Relaxed structures from a DFT study of an Al vacancy near the interface of pseudomorphic Al0.5Ga0.5N on GaN(0001)

They can include metastable forms and reference structures, such as a clean host or a free molecule. Learned potentials proposed many of the starting structures, and made any amorphous part.

A periodic cell (Al39Ga120N160, charge -2, net moment 1 μB), relaxed in r2SCAN:
319
Lattice="12.7344 0 0 0 11.0283 0 0 0 25.6158" pbc="T T T"
N 6.36 7.349 0.642
N 3.176 1.835 0.691
N 6.366 1.835 0.733
N 9.548 1.835 0.687
N 12.733 1.839 0.734
N 1.586 4.593 0.691
N 4.773 4.586 0.743
N 7.955 4.585 0.688
N 11.142 4.595 0.732
N 3.175 7.355 0.744
N 9.554 7.354 0.731
N 12.728 7.35 0.69
N 1.587 10.111 0.736
N 4.764 10.111 0.689
N 7.962 10.111 0.731
N 11.139 10.107 0.688
Ga 1.593 0.921 1.348
Ga 4.768 0.914 1.333
Ga 7.961 0.918 1.342
Ga 11.134 0.914 1.333
Ga 0.001 3.679 1.347
Ga 3.174 3.671 1.338
Ga 6.371 3.675 1.345
Ga 9.542 3.672 1.331
Ga 1.582 6.43 1.338
Ga 4.786 6.439 1.323
Ga 7.942 6.434 1.304
Ga 11.141 6.436 1.345
Ga 3.185 9.194 1.347
Ga 6.359 9.175 1.304
Ga 9.551 9.191 1.341
Ga 12.725 9.186 1.335
N 1.591 0.919 3.308
N 4.771 0.918 3.299
N 7.959 0.92 3.305
N 11.139 0.917 3.299
N -0.001 3.676 3.308
N 3.177 3.674 3.302
N 6.367 3.675 3.307
N 9.548 3.674 3.298
N 1.586 6.43 3.303
N 4.776 6.434 3.295
N 7.953 6.432 3.284
N 11.142 6.433 3.306
N 3.182 9.192 3.309
N 6.363 9.186 3.284
N 9.551 9.191 3.304
N 12.73 9.188 3.3
Ga 3.183 1.837 3.934
Ga 6.365 1.837 3.927
Ga 9.549 1.838 3.931
Ga 12.731 1.837 3.93
Ga 1.59 4.594 3.935
Ga 4.773 4.597 3.922
Ga 7.958 4.598 3.924
Ga 11.139 4.594 3.928
Ga 3.184 7.35 3.923
Ga 9.544 7.35 3.92
Ga 6.366 7.352 3.921
Ga 12.732 7.352 3.933
Ga 1.589 10.108 3.93
Ga 4.778 10.107 3.925
Ga 7.953 10.105 3.92
Ga 11.14 10.108 3.932
N 3.182 1.838 5.892
N 6.366 1.838 5.888
N 9.55 1.838 5.89
N 12.733 1.838 5.89
N 1.59 4.595 5.893
N 4.774 4.595 5.885
N 7.958 4.596 5.886
N 11.141 4.594 5.889
N -0.001 7.352 5.892
N 3.182 7.351 5.886
N 6.366 7.352 5.884
N 9.549 7.351 5.884
N 1.59 10.109 5.891
N 4.775 10.109 5.887
N 7.957 10.108 5.883
N 11.142 10.11 5.891
Ga 1.59 0.919 6.525
Ga 4.775 0.918 6.521
Ga 7.957 0.917 6.52
Ga 11.141 0.919 6.524
Ga 3.184 3.677 6.523
Ga 6.366 3.677 6.519
Ga 9.549 3.676 6.521
Ga 12.732 3.676 6.525
Ga 1.592 6.434 6.523
Ga 4.775 6.433 6.519
Ga 7.957 6.434 6.519
Ga 11.139 6.433 6.522
Ga 3.183 9.189 6.521
Ga 6.367 9.189 6.519
Ga 9.548 9.189 6.519
Ga 12.733 9.19 6.524
N 1.591 0.92 8.481
N 4.775 0.919 8.476
N 7.959 0.919 8.477
N 11.143 0.92 8.478
N -0.001 3.676 8.481
N 3.184 3.677 8.478
N 6.366 3.677 8.477
N 9.551 3.676 8.476
N 1.592 6.434 8.478
N 4.775 6.433 8.477
N 7.959 6.434 8.474
N 11.142 6.433 8.479
N 0 9.191 8.478
N 3.183 9.19 8.479
N 6.367 9.19 8.474
N 9.55 9.19 8.477
Ga 3.185 1.839 9.117
Ga 6.366 1.838 9.115
Ga 9.551 1.839 9.115
Ga 12.733 1.838 9.121
Ga 1.593 4.596 9.117
Ga 4.775 4.596 9.118
Ga 7.96 4.596 9.114
Ga 11.141 4.595 9.119
Ga 0.001 7.353 9.116
Ga 3.183 7.351 9.118
Ga 6.369 7.353 9.114
Ga 9.549 7.352 9.117
Ga 1.591 10.109 9.118
Ga 4.777 10.11 9.114
Ga 7.957 10.109 9.116
Ga 11.143 10.11 9.115
N 3.186 1.84 11.066
N 6.365 1.837 11.067
N 9.554 1.84 11.064
N 12.733 1.839 11.075
N 1.594 4.597 11.067
N 4.774 4.595 11.071
N 7.962 4.597 11.063
N 11.142 4.594 11.071
N 0.003 7.355 11.066
N 3.183 7.351 11.071
N 6.371 7.354 11.062
N 9.55 7.351 11.068
N 1.589 10.11 11.071
N 4.779 10.112 11.063
N 7.957 10.109 11.067
N 11.147 10.112 11.064
Ga 1.594 0.921 11.711
Ga 4.776 0.919 11.72
Ga 7.961 0.92 11.709
Ga 11.14 0.919 11.721
Ga 0.002 3.679 11.713
Ga 3.183 3.676 11.72
Ga 6.37 3.676 11.706
Ga 9.55 3.676 11.72
Ga 1.591 6.433 11.72
Ga 4.781 6.436 11.711
Ga 7.958 6.433 11.72
Ga 11.144 6.435 11.71
Ga 3.186 9.193 11.705
Ga 6.367 9.189 11.72
Ga 9.553 9.192 11.706
Ga 12.733 9.19 11.72
N 7.993 0.941 13.649
N 6.401 3.692 13.646
N 3.215 9.212 13.646
N 9.588 9.212 13.643
N 1.625 0.94 13.657
N 4.746 0.904 13.674
N 11.114 0.903 13.678
N 0.034 3.698 13.659
N 3.153 3.66 13.678
N 9.524 3.659 13.674
N 1.563 6.416 13.677
N 7.931 6.416 13.672
N 4.813 6.455 13.655
N 11.179 6.452 13.651
N 6.339 9.174 13.671
N 12.706 9.174 13.678
Ga 0.002 1.842 14.289
Al 3.188 1.839 14.275
Ga 6.372 1.838 14.292
Al 9.55 1.84 14.275
Al 1.595 4.598 14.276
Ga 4.784 4.595 14.281
Al 7.96 4.596 14.273
Ga 11.142 4.6 14.292
Al 0.001 7.353 14.273
Ga 3.188 7.359 14.28
Al 6.378 7.358 14.284
Ga 9.554 7.357 14.289
Ga 1.597 10.112 14.287
Al 4.779 10.11 14.273
Ga 7.965 10.111 14.289
Al 11.143 10.11 14.272
N 7.924 4.561 16.143
N 4.729 10.094 16.142
N 3.151 1.825 16.161
N 6.398 1.848 16.238
N 9.523 1.819 16.158
N 0.032 1.862 16.239
N 1.563 4.583 16.165
N 4.812 4.608 16.224
N 11.173 4.617 16.239
N 6.346 7.338 16.163
N 12.708 7.337 16.159
N 3.216 7.378 16.223
N 9.595 7.382 16.217
N 1.621 10.132 16.237
N 8.007 10.129 16.217
N 11.118 10.095 16.159
Al 1.6 0.928 16.811
Ga 4.77 0.901 16.83
Al 7.968 0.911 16.822
Ga 11.132 0.916 16.817
Al 0.005 3.688 16.815
Ga 3.185 3.677 16.822
Al 6.382 3.677 16.812
Ga 9.533 3.676 16.83
Ga 1.593 6.439 16.822
Al 4.804 6.448 16.782
Al 11.142 6.445 16.821
Al 3.198 9.2 16.81
Al 9.554 9.192 16.811
Ga 12.727 9.187 16.817
Ga 7.954 6.429 16.876
Ga 6.363 9.185 16.878
N 4.574 6.317 18.632
N 1.62 0.945 18.702
N 8.022 0.964 18.704
N 0.042 3.701 18.704
N 6.41 3.684 18.702
N 8.134 6.278 18.713
N 11.221 6.461 18.702
N 3.21 9.227 18.701
N 9.596 9.214 18.697
N 6.319 9.412 18.714
N 4.71 0.947 18.778
N 11.126 0.889 18.773
N 9.555 3.615 18.778
N 3.14 3.659 18.776
N 1.558 6.428 18.776
N 12.708 9.177 18.773
Ga 0.005 1.848 19.341
Al 3.166 1.849 19.348
Ga 6.383 1.826 19.332
Al 9.561 1.822 19.347
Al 1.591 4.607 19.343
Al 7.98 4.591 19.337
Ga 11.142 4.615 19.332
Ga 9.527 7.343 19.33
Al -0.001 7.356 19.346
Ga 1.6 10.121 19.344
Al 4.786 10.127 19.338
Ga 7.938 10.09 19.33
Al 11.132 10.096 19.34
Ga 4.809 4.57 19.371
Ga 3.188 7.395 19.375
N 3.136 1.822 21.243
N 9.524 1.811 21.244
N 1.554 4.579 21.239
N 7.929 4.552 21.239
N 12.7 7.335 21.241
N 4.722 10.104 21.24
N 11.109 10.087 21.238
N 0.03 1.858 21.308
N 6.397 1.852 21.306
N 4.801 4.598 21.321
N 11.176 4.615 21.305
N 3.201 7.376 21.323
N 9.591 7.373 21.305
N 1.619 10.13 21.311
N 7.998 10.132 21.306
N 6.311 7.319 21.501
Ga 7.923 6.438 21.811
Ga 6.355 9.156 21.811
Al 1.593 0.922 21.873
Ga 4.766 0.912 21.864
Al 7.963 0.911 21.863
Ga 11.132 0.908 21.869
Al 0 3.683 21.867
Ga 3.171 3.671 21.874
Al 6.378 3.677 21.872
Ga 9.54 3.671 21.863
Ga 1.579 6.433 21.875
Al 4.785 6.437 21.883
Al 11.137 6.44 21.863
Al 3.193 9.198 21.877
Al 9.543 9.186 21.861
Ga 12.723 9.185 21.869
N 1.621 0.937 23.774
N 4.733 0.907 23.836
N 7.996 0.945 23.769
N 11.109 0.895 23.836
N 3.136 3.648 23.84
N 9.522 3.649 23.835
N 0.033 3.695 23.77
N 6.399 3.694 23.775
N 1.544 6.411 23.84
N 4.759 6.425 23.804
N 7.951 6.393 23.84
N 11.181 6.452 23.768
N 3.213 9.211 23.779
N 6.328 9.204 23.84
N 9.586 9.211 23.769
N 12.697 9.169 23.837
Al 6.36 7.348 24.292
Ga 0 1.84 24.39
Al 3.175 1.834 24.401
Ga 6.37 1.839 24.385
Al 9.546 1.834 24.395
Al 1.584 4.593 24.401
Ga 4.771 4.589 24.398
Al 7.96 4.595 24.392
Ga 11.142 4.599 24.385
Ga 9.546 7.348 24.378
Al 12.724 7.348 24.4
Ga 3.176 7.351 24.4
Ga 1.593 10.109 24.392
Al 4.776 10.111 24.395
Ga 7.953 10.11 24.377
Al 11.133 10.103 24.397

A periodic cell (Al39Ga120N160, charge +1), relaxed in r2SCAN:
319
Lattice="12.7344 0 0 0 11.0283 0 0 0 25.6158" pbc="T T T"
N 0.02 1.832 0.724
N 3.201 1.831 0.667
N 6.384 1.833 0.715
N 9.565 1.827 0.681
N 1.61 4.588 0.668
N 4.796 4.598 0.7
N 7.974 4.588 0.672
N 11.163 4.588 0.73
N 0.024 7.344 0.676
N 3.215 7.343 0.696
N 6.387 7.345 0.653
N 9.573 7.346 0.724
N 1.617 10.102 0.715
N 4.798 10.096 0.652
N 7.973 10.101 0.711
N 11.161 10.102 0.682
Ga 1.617 0.915 1.346
Ga 4.786 0.906 1.328
Ga 7.978 0.915 1.349
Ga 11.155 0.91 1.343
Ga 3.198 3.669 1.328
Ga 6.386 3.674 1.343
Ga 9.562 3.665 1.341
Ga 1.612 6.423 1.331
Ga 4.803 6.431 1.343
Ga 7.973 6.423 1.336
Ga 0.017 9.181 1.339
Ga 3.21 9.183 1.338
Ga 6.378 9.178 1.334
Ga 0.027 3.672 1.351
Ga 11.172 6.429 1.353
Ga 9.574 9.188 1.35
N 1.604 0.915 3.297
N 4.783 0.91 3.284
N 7.969 0.914 3.299
N 11.15 0.914 3.296
N 0.013 3.673 3.302
N 3.194 3.671 3.285
N 6.377 3.673 3.294
N 9.557 3.67 3.295
N 1.604 6.428 3.287
N 4.789 6.43 3.292
N 7.966 6.428 3.29
N 11.155 6.43 3.302
N 0.009 9.184 3.293
N 3.198 9.184 3.29
N 6.375 9.183 3.287
N 9.561 9.187 3.299
Ga 0.009 1.833 3.933
Ga 3.195 1.834 3.931
Ga 6.373 1.833 3.93
Ga 9.559 1.834 3.938
Ga 1.604 4.591 3.934
Ga 4.784 4.59 3.93
Ga 7.967 4.591 3.936
Ga 11.151 4.59 3.934
Ga 0.013 7.348 3.935
Ga 3.194 7.347 3.93
Ga 6.377 7.348 3.936
Ga 9.559 7.347 3.933
Ga 1.603 10.104 3.93
Ga 4.785 10.104 3.933
Ga 7.966 10.104 3.934
Ga 11.153 10.105 3.937
N 0 1.835 5.889
N 3.186 1.836 5.887
N 6.367 1.836 5.887
N 9.55 1.836 5.892
N 1.594 4.593 5.889
N 4.776 4.593 5.887
N 7.959 4.593 5.89
N 11.142 4.592 5.89
N 0.001 7.349 5.89
N 3.185 7.349 5.886
N 6.368 7.35 5.89
N 9.55 7.349 5.889
N 1.593 10.105 5.886
N 4.777 10.106 5.888
N 7.958 10.106 5.889
N 11.143 10.106 5.891
Ga 1.592 0.916 6.523
Ga 4.776 0.917 6.524
Ga 7.957 0.916 6.527
Ga 11.142 0.916 6.527
Ga -0.001 3.674 6.525
Ga 3.184 3.674 6.525
Ga 6.366 3.674 6.526
Ga 9.55 3.674 6.528
Ga 1.592 6.431 6.526
Ga 4.775 6.43 6.527
Ga 7.959 6.431 6.528
Ga 11.141 6.43 6.526
Ga 0 9.188 6.525
Ga 3.184 9.187 6.525
Ga 6.367 9.188 6.527
Ga 9.549 9.187 6.528
N 1.583 0.918 8.482
N 4.768 0.918 8.481
N 7.95 0.918 8.487
N 11.132 0.918 8.483
N 3.176 3.676 8.482
N 6.358 3.676 8.486
N 9.54 3.677 8.485
N 12.723 3.676 8.485
N 1.582 6.433 8.483
N 4.766 6.432 8.486
N 7.949 6.433 8.485
N 11.131 6.433 8.486
N 3.176 9.189 8.484
N 6.359 9.189 8.484
N 9.54 9.188 8.487
N 12.725 9.189 8.482
Ga 3.175 1.837 9.113
Ga 6.357 1.838 9.12
Ga 9.542 1.84 9.118
Ga 12.723 1.836 9.116
Ga 1.583 4.595 9.114
Ga 4.766 4.594 9.12
Ga 7.95 4.597 9.121
Ga 11.13 4.595 9.121
Ga 3.173 7.35 9.118
Ga 6.359 7.352 9.119
Ga 9.538 7.351 9.122
Ga 12.723 7.352 9.116
Ga 1.581 10.108 9.115
Ga 4.768 10.109 9.116
Ga 7.948 10.108 9.122
Ga 11.133 10.109 9.117
N 3.169 1.84 11.07
N 6.349 1.842 11.081
N 9.535 1.845 11.078
N 12.713 1.837 11.076
N 1.574 4.596 11.072
N 4.757 4.596 11.085
N 7.942 4.603 11.082
N 11.118 4.597 11.084
N 3.163 7.35 11.081
N 6.35 7.355 11.079
N 9.525 7.351 11.085
N 12.713 7.354 11.075
N 1.571 10.108 11.075
N 4.763 10.111 11.075
N 7.939 10.109 11.085
N 11.124 10.111 11.076
Ga 1.575 0.92 11.698
Ga 4.757 0.92 11.712
Ga 7.942 0.922 11.707
Ga 11.121 0.919 11.714
Ga 3.162 3.675 11.709
Ga 6.353 3.68 11.712
Ga 9.526 3.68 11.723
Ga 12.714 3.677 11.701
Ga 1.566 6.432 11.709
Ga 4.758 6.437 11.707
Ga 7.934 6.437 11.728
Ga 11.118 6.437 11.711
Ga 3.167 9.194 11.698
Ga 6.348 9.189 11.722
Ga 9.534 9.19 11.711
Ga 12.713 9.191 11.713
N 1.599 0.938 13.654
N 4.724 0.906 13.68
N 7.967 0.944 13.663
N 11.085 0.904 13.685
N 0 3.696 13.657
N 3.126 3.66 13.681
N 6.378 3.704 13.677
N 9.485 3.671 13.7
N 1.526 6.417 13.681
N 7.888 6.427 13.709
N 4.778 6.455 13.672
N 11.133 6.458 13.674
N 3.191 9.21 13.655
N 6.313 9.171 13.695
N 9.558 9.204 13.671
N 12.678 9.175 13.683
Al 3.16 1.837 14.255
Ga 6.345 1.842 14.278
Al 9.526 1.846 14.264
Ga 12.712 1.839 14.269
Al 1.561 4.595 14.253
Ga 4.746 4.595 14.265
Al 7.93 4.613 14.289
Ga 11.117 4.6 14.278
Ga 3.146 7.357 14.254
Al 6.328 7.362 14.287
Ga 9.511 7.355 14.299
Al 12.699 7.357 14.261
Ga 1.569 10.112 14.269
Al 4.752 10.114 14.26
Ga 7.939 10.117 14.281
Al 11.118 10.112 14.263
N 3.123 1.816 16.149
N 1.522 4.573 16.148
N 4.71 10.096 16.147
N 9.496 1.838 16.162
N 0.008 1.854 16.231
N 6.372 1.871 16.243
N 4.764 4.612 16.245
N 7.89 4.619 16.211
N 11.142 4.621 16.243
N 6.257 7.337 16.221
N 12.652 7.336 16.159
N 3.161 7.366 16.229
N 1.598 10.121 16.232
N 7.975 10.14 16.231
N 11.085 10.092 16.163
N 9.509 7.366 16.292
Al 1.574 0.915 16.791
Ga 4.741 0.914 16.798
Al 7.942 0.936 16.8
Ga 11.112 0.921 16.795
Ga 3.126 3.657 16.791
Al 6.338 3.689 16.808
Ga 9.517 3.687 16.805
Al 12.707 3.675 16.792
Ga 1.528 6.419 16.791
Al 4.697 6.424 16.758
Al 11.104 6.439 16.808
Al 3.169 9.194 16.787
Ga 6.332 9.217 16.85
Al 9.527 9.208 16.806
Ga 12.703 9.189 16.798
Ga 7.855 6.471 16.862
N 1.617 0.917 18.687
N 7.997 1.003 18.692
N 3.102 3.642 18.746
N 0.004 3.688 18.689
N 6.35 3.756 18.703
N 1.517 6.397 18.744
N 11.144 6.462 18.707
N 3.235 9.154 18.68
N 9.586 9.228 18.704
N 6.352 9.372 18.723
N 4.71 0.92 18.757
N 11.101 0.911 18.758
N 9.495 3.696 18.77
N 12.695 9.17 18.76
N 7.813 6.501 18.994
Ga 3.247 7.242 19.241
Ga 0.005 1.832 19.326
Al 3.159 1.832 19.321
Ga 6.34 1.851 19.315
Al 9.549 1.855 19.327
Al 1.555 4.583 19.315
Ga 11.142 4.606 19.343
Ga 4.686 4.699 19.26
Al 12.728 7.354 19.327
Ga 1.611 10.082 19.318
Al 4.778 10.1 19.297
Al 11.146 10.124 19.33
Ga 7.956 10.151 19.301
Al 7.922 4.533 19.388
Ga 9.608 7.426 19.401
N 6.623 7.016 19.573
N 6.561 7.121 20.906
N 3.157 1.808 21.215
N 9.543 1.807 21.22
N 1.568 4.566 21.209
N 4.821 4.606 21.241
N 0.004 7.328 21.219
N 3.267 7.351 21.228
N 4.756 10.07 21.201
N 11.134 10.087 21.223
N 0.049 1.848 21.288
N 6.408 1.846 21.28
N 7.962 4.523 21.252
N 11.195 4.608 21.301
N 9.663 7.379 21.332
N 1.648 10.113 21.279
N 8.03 10.125 21.281
Ga 3.182 3.662 21.841
Ga 1.618 6.416 21.839
Al 4.781 6.397 21.785
Al 3.205 9.17 21.83
Ga 6.393 9.311 21.825
Al 1.61 0.908 21.857
Ga 4.771 0.919 21.851
Al 7.987 0.935 21.856
Ga 11.16 0.907 21.867
Ga 9.589 3.637 21.884
Al 0.026 3.666 21.864
Al 6.378 3.662 21.855
Ga 8.113 6.355 21.88
Al 11.215 6.424 21.885
Ga 0.018 9.18 21.861
Al 9.597 9.203 21.884
N 1.649 0.93 23.749
N 8.014 0.933 23.748
N 6.421 3.687 23.743
N 4.873 6.459 23.672
N 3.242 9.195 23.726
N 4.761 0.884 23.804
N 11.13 0.892 23.822
N 9.544 3.644 23.83
N 0.061 3.688 23.755
N 3.177 3.653 23.799
N 1.597 6.407 23.798
N 7.961 6.403 23.801
N 11.216 6.443 23.769
N 6.362 9.142 23.753
N 9.615 9.208 23.767
N 12.725 9.163 23.817
Ga 0.029 1.833 24.393
Al 3.201 1.829 24.388
Ga 6.389 1.831 24.386
Al 9.571 1.824 24.406
Al 1.615 4.587 24.389
Ga 4.806 4.595 24.367
Al 7.978 4.574 24.397
Ga 11.178 4.586 24.403
Al 0.035 7.345 24.399
Ga 3.227 7.347 24.362
Al 6.402 7.337 24.379
Ga 9.599 7.353 24.4
Ga 1.622 10.103 24.383
Al 4.785 10.092 24.374
Ga 7.996 10.108 24.385
Al 11.171 10.104 24.406

A periodic cell (Al39Ga120N160, charge +2, net moment 1 μB), relaxed in r2SCAN:
319
Lattice="12.7344 0 0 0 11.0283 0 0 0 25.6158" pbc="T T T"
N 0.002 1.839 0.731
N 3.182 1.837 0.688
N 6.369 1.838 0.734
N 9.549 1.837 0.688
N 1.59 4.594 0.687
N 4.777 4.596 0.734
N 7.958 4.594 0.688
N 11.145 4.596 0.732
N 3.185 7.353 0.734
N 6.366 7.351 0.679
N 9.553 7.353 0.733
N 12.733 7.351 0.688
N 1.593 10.111 0.733
N 4.774 10.109 0.688
N 7.961 10.11 0.734
N 11.141 10.108 0.688
Ga 4.77 0.917 1.344
Ga 11.139 0.916 1.342
Ga 3.177 3.672 1.343
Ga 9.548 3.672 1.342
Ga 1.586 6.429 1.343
Ga 7.954 6.43 1.341
Ga 6.363 9.186 1.341
Ga 12.73 9.187 1.343
Ga 1.597 0.922 1.354
Ga 7.966 0.923 1.356
Ga 0.006 3.679 1.354
Ga 6.374 3.679 1.355
Ga 4.783 6.437 1.353
Ga 11.15 6.435 1.355
Ga 3.189 9.194 1.355
Ga 9.558 9.194 1.355
N 1.592 0.921 3.308
N 4.772 0.918 3.301
N 7.959 0.92 3.308
N 11.139 0.918 3.3
N 0.001 3.678 3.307
N 3.18 3.676 3.3
N 6.368 3.678 3.308
N 9.547 3.675 3.3
N 1.589 6.432 3.3
N 4.777 6.435 3.306
N 7.955 6.433 3.299
N 11.143 6.435 3.308
N 3.184 9.192 3.308
N 6.364 9.189 3.299
N 9.551 9.191 3.308
N 12.731 9.189 3.301
Ga 3.181 1.839 3.941
Ga 6.363 1.838 3.938
Ga 9.549 1.839 3.941
Ga 12.73 1.838 3.938
Ga 1.589 4.596 3.941
Ga 4.771 4.596 3.938
Ga 7.957 4.596 3.941
Ga 11.138 4.595 3.938
Ga 3.18 7.352 3.938
Ga 6.365 7.353 3.941
Ga 9.546 7.352 3.937
Ga 12.732 7.353 3.941
Ga 1.588 10.109 3.938
Ga 4.773 10.11 3.941
Ga 7.954 10.109 3.938
Ga 11.14 10.111 3.941
N -0.001 1.838 5.891
N 3.184 1.839 5.894
N 6.366 1.838 5.892
N 9.55 1.838 5.894
N 1.592 4.595 5.894
N 4.775 4.595 5.892
N 7.959 4.596 5.894
N 11.142 4.595 5.892
N 0 7.352 5.894
N 3.183 7.352 5.892
N 6.367 7.352 5.894
N 9.55 7.352 5.892
N 1.591 10.109 5.892
N 4.776 10.109 5.894
N 7.958 10.109 5.892
N 11.142 10.109 5.894
Ga 1.593 0.919 6.531
Ga 4.777 0.919 6.531
Ga 7.96 0.918 6.531
Ga 11.145 0.919 6.531
Ga 0.001 3.676 6.531
Ga 3.186 3.676 6.531
Ga 6.368 3.676 6.531
Ga 9.553 3.676 6.531
Ga 1.594 6.433 6.531
Ga 4.777 6.433 6.532
Ga 7.961 6.433 6.532
Ga 11.143 6.433 6.531
Ga 0.002 9.19 6.531
Ga 3.185 9.19 6.531
Ga 6.369 9.19 6.532
Ga 9.552 9.19 6.531
N 1.59 0.919 8.483
N 4.774 0.919 8.482
N 7.957 0.919 8.484
N 11.141 0.919 8.481
N 3.182 3.676 8.482
N 6.365 3.676 8.485
N 9.549 3.676 8.482
N 12.732 3.676 8.483
N 1.591 6.434 8.482
N 4.774 6.433 8.485
N 7.957 6.434 8.483
N 11.14 6.433 8.484
N 3.182 9.19 8.485
N 6.366 9.19 8.483
N 9.549 9.19 8.485
N 12.733 9.191 8.481
Ga 3.181 1.839 9.119
Ga 6.363 1.837 9.121
Ga 9.549 1.839 9.119
Ga 12.73 1.838 9.122
Ga 1.589 4.596 9.119
Ga 4.771 4.595 9.123
Ga 7.957 4.596 9.12
Ga 11.139 4.595 9.122
Ga 3.179 7.352 9.123
Ga 6.365 7.353 9.121
Ga 9.547 7.352 9.123
Ga 12.732 7.354 9.119
Ga 1.587 10.109 9.121
Ga 4.774 10.11 9.12
Ga 7.955 10.109 9.123
Ga 11.141 10.111 9.119
N 3.183 1.839 11.069
N 6.363 1.836 11.074
N 9.552 1.839 11.07
N 12.73 1.837 11.076
N 1.591 4.596 11.069
N 4.771 4.594 11.078
N 7.96 4.596 11.072
N 11.139 4.593 11.075
N 0 7.354 11.069
N 3.18 7.35 11.078
N 6.368 7.353 11.074
N 9.547 7.35 11.077
N 1.587 10.109 11.074
N 4.777 10.111 11.072
N 7.955 10.108 11.077
N 11.144 10.111 11.069
Ga 1.591 0.92 11.705
Ga 4.772 0.919 11.714
Ga 7.96 0.921 11.703
Ga 11.14 0.918 11.716
Ga 0 3.676 11.706
Ga 3.178 3.674 11.713
Ga 6.368 3.675 11.701
Ga 9.55 3.674 11.714
Ga 1.587 6.431 11.713
Ga 4.776 6.434 11.706
Ga 7.957 6.431 11.715
Ga 11.144 6.433 11.703
Ga 3.182 9.193 11.701
Ga 6.364 9.19 11.715
Ga 9.553 9.192 11.701
Ga 12.732 9.189 11.715
N 1.621 0.938 13.656
N 4.742 0.903 13.679
N 7.99 0.939 13.655
N 11.111 0.901 13.68
N 0.03 3.695 13.657
N 3.148 3.657 13.677
N 6.398 3.691 13.652
N 9.521 3.657 13.679
N 1.557 6.414 13.677
N 7.927 6.415 13.685
N 4.806 6.452 13.664
N 11.175 6.45 13.655
N 3.211 9.211 13.651
N 6.335 9.172 13.685
N 9.584 9.21 13.652
N 12.702 9.172 13.679
Ga 0 1.84 14.273
Al 3.18 1.838 14.259
Ga 6.367 1.836 14.271
Al 9.552 1.838 14.259
Al 1.589 4.596 14.26
Ga 4.774 4.586 14.259
Al 7.959 4.589 14.253
Ga 11.143 4.596 14.272
Al -0.001 7.353 14.259
Ga 3.175 7.357 14.259
Al 6.368 7.353 14.252
Ga 9.557 7.356 14.262
Ga 1.589 10.112 14.272
Al 4.769 10.112 14.252
Ga 7.966 10.114 14.263
Al 11.144 10.111 14.259
N 7.923 4.568 16.149
N 4.734 10.091 16.149
N 3.147 1.819 16.156
N 9.519 1.818 16.156
N 0.028 1.857 16.233
N 6.395 1.851 16.235
N 1.558 4.578 16.158
N 4.805 4.603 16.219
N 11.17 4.613 16.234
N 6.336 7.334 16.177
N 12.701 7.335 16.155
N 3.206 7.375 16.218
N 9.585 7.375 16.222
N 1.619 10.128 16.233
N 7.995 10.127 16.223
N 11.111 10.091 16.157
Al 4.769 6.43 16.736
Al 1.592 0.923 16.794
Ga 4.761 0.917 16.794
Al 7.965 0.922 16.791
Ga 11.137 0.915 16.798
Al 0.003 3.68 16.796
Ga 3.172 3.67 16.795
Al 6.37 3.674 16.79
Ga 9.545 3.668 16.795
Ga 1.58 6.43 16.795
Ga 7.956 6.426 16.759
Al 11.149 6.436 16.79
Al 3.182 9.195 16.79
Ga 6.36 9.191 16.759
Al 9.559 9.195 16.788
Ga 12.726 9.186 16.797
N 4.563 6.311 18.615
N 1.62 0.939 18.692
N 8.003 0.954 18.692
N 0.035 3.697 18.693
N 6.4 3.686 18.694
N 8.188 6.263 18.68
N 11.193 6.452 18.69
N 3.207 9.215 18.693
N 9.595 9.216 18.691
N 6.334 9.475 18.68
N 4.727 0.922 18.761
N 11.117 0.898 18.762
N 3.138 3.649 18.76
N 9.536 3.639 18.76
N 1.546 6.416 18.76
N 12.701 9.171 18.762
Ga 0.006 1.846 19.334
Al 3.159 1.839 19.335
Ga 6.371 1.828 19.336
Al 9.565 1.828 19.336
Al 1.582 4.595 19.332
Ga 11.156 4.598 19.334
Al 12.731 7.356 19.335
Ga 1.582 10.121 19.336
Al 11.151 10.113 19.334
Ga 4.782 4.539 19.359
Al 7.963 4.512 19.358
Ga 3.141 7.389 19.36
Ga 9.612 7.388 19.355
Ga 8.023 10.143 19.355
Al 4.702 10.151 19.358
N 3.142 1.816 21.228
N 9.519 1.816 21.228
N 1.554 4.576 21.226
N 7.922 4.562 21.235
N 12.697 7.334 21.227
N 4.728 10.093 21.235
N 11.107 10.088 21.227
N 0.03 1.856 21.297
N 6.397 1.854 21.298
N 4.802 4.601 21.305
N 11.173 4.615 21.297
N 3.203 7.374 21.305
N 9.592 7.375 21.302
N 1.621 10.127 21.299
N 8 10.134 21.302
N 6.336 7.334 21.476
Al 1.59 0.92 21.871
Ga 4.76 0.926 21.876
Al 7.968 0.932 21.875
Ga 11.137 0.912 21.871
Al 0.003 3.677 21.868
Ga 3.159 3.662 21.874
Al 6.369 3.672 21.883
Ga 9.554 3.663 21.875
Ga 1.568 6.423 21.874
Al 4.725 6.405 21.88
Ga 7.996 6.403 21.869
Al 11.156 6.433 21.874
Al 3.179 9.195 21.884
Ga 6.359 9.237 21.87
Al 9.562 9.197 21.882
Ga 12.724 9.186 21.872
N 1.626 0.94 23.766
N 4.739 0.901 23.83
N 7.995 0.942 23.767
N 11.108 0.899 23.828
N 0.035 3.697 23.764
N 3.146 3.655 23.83
N 6.402 3.695 23.771
N 9.518 3.655 23.829
N 1.555 6.413 23.83
N 4.803 6.449 23.77
N 7.932 6.409 23.831
N 11.179 6.454 23.766
N 3.216 9.212 23.772
N 6.333 9.179 23.832
N 9.587 9.212 23.771
N 12.699 9.17 23.829
Ga 0.004 1.842 24.395
Al 3.176 1.836 24.406
Ga 6.372 1.838 24.4
Al 9.55 1.836 24.405
Al 1.586 4.593 24.405
Ga 4.778 4.588 24.401
Al 7.958 4.586 24.407
Ga 11.149 4.598 24.396
Ga 3.179 7.359 24.401
Al 6.364 7.351 24.395
Ga 9.562 7.357 24.4
Al 12.73 7.352 24.406
Ga 1.592 10.115 24.398
Al 4.766 10.112 24.408
Ga 7.969 10.117 24.401
Al 11.142 10.11 24.406
